- non-crystalline InGaZnO$_{4}$ formed by cooling at 3 kelvin per picosecond, Ga atom (bonded to 4 O; 3.49 Å from the defect) at interstitial H (charge -1; as a hydroxyl; nearest metals In at 2.5 Å, Zn at 2.6 Å, In at 2.6 Å, Ga at 2.8 Å and Zn at 2.8 Å): LAK on r2SCAN geometries (remark: such values missed their lab check; a learned potential made the glass; it may ionize in a larger cell; metals trap two of the electrons, and in HSE06 such forms are almost never as stable as charge +1) ⁷¹Ga NMR quadrupolar coupling parameter C_Q 14.6 MHz
- dried a-SiO$_{2}$ substrate with strained Si exposed at the surface and free OH at 1.4 groups/nm², HfCl4 adsorbed on a full inhibitor layer of butanethiol (bound by BuSH → C4H9S* + H*; 0.7 per nm²), 1.45 nm² supercell: transition-state theory on HSE06-D3(BJ)//r2SCAN+rVV10 (remark: not checked against measurements; one patch of a glass that a learned potential made; the slab has a lower form; with estimated vibrations) Arrhenius activation energy for molecular desorption (250 °C) 1.13 eV, log10 of the molecular desorption rate constant in s⁻¹ at 150 °C 4.2, log10 of the molecular desorption rate constant in s⁻¹ at 250 °C 6.8, log10 of the molecular desorption rate constant in s⁻¹ at 350 °C 8.6
- surface step MoCl$_{4}$* + H* → MoCl$_{3}$* + HCl* on the (321) face of molybdenum: harmonic transition-state theory on RPBE//rev-vdW-DF2 (remark: probably too high; only an estimate, as no saddle converged; a reactant or product has no intact minimum) lg(k$_{f}$/s⁻¹) at 200 °C, site-normalised, unit coverages -14.5, lg(k$_{f}$/s⁻¹) at 300 °C, site-normalised, unit coverages -9.4, lg(k$_{f}$/s⁻¹) at 400 °C, site-normalised, unit coverages -5.8
- interstitial hydrogen close to the interface of nitridated SiO$_{2}$ on the polar faces of 4H-SiC, defect 3.5 Å deep in amorphous SiO$_{2}$ from interface no. 1, nitridated SiO$_{2}$ on the Si face of (0001) 4H-SiC, bonding to 1 O at net charge +1 and 1 Si at -1: TASK (remark: one site in one model; a metastable level in HSE06; the same calculation in HSE06 missed its lab check) thermodynamic charge-state transition energy (0/-1) measured from the valence band top of 4H-SiC 1.26 eV
- transition state of the gas-phase oxidative addition MoCp2 + CH4 → MoH(CH3)Cp2, on the singlet potential energy surface: ωB97X-D3(BJ) distance between the C and H atoms of the bond being broken 1.39 Å, MBO(C–H) for the breaking bond 0.41, bond-forming Mo···C distance 2.38 Å, Mayer's bond order for the nascent molybdenum-carbon bond 0.57, bond-forming Mo···H distance 1.72 Å, Mayer's bond order for the nascent molybdenum-hydrogen bond 0.51
- monoclinic hafnium oxide (P2$_{1}$/c), N–Si defect pair (N$_\text{i}$–Si$_\text{Hf}$), charge state +3, C1 symmetry: r2SCAN mean N–O distance (defect N to 2 O neighbours) 1.374 Å, mean Si–O distance (defect Si to 3 O neighbours) 1.727 Å, total spin moment m$_{spin}$ 0 μ_B
- Cu (copper) (Fm-3m), γ-line for a rigid shift of 1/6[11-2] on the (111) plane, normal strain of +3% across the plane (positive = tensile), σ$_{⊥}$ held at the resulting value and its work included: LDA on r2SCAN geometries (remark: not checked against measurements) γ$_{us}$ (normal relaxation only) 161 mJ/m², generalized stacking fault energy (GSFE) at the end of the slip path, relaxed only normal to the fault plane 39.4 mJ/m²
- diamond cubic silicon, O–Pt defect pair (O$_\text{i}$–Pt$_\text{Si}$), charge state +1, Cs symmetry: HSE06 at r2SCAN's lattice average O–Si bond length (2 bonds of the defect O, 64-site supercell, single k-point) 1.616 Å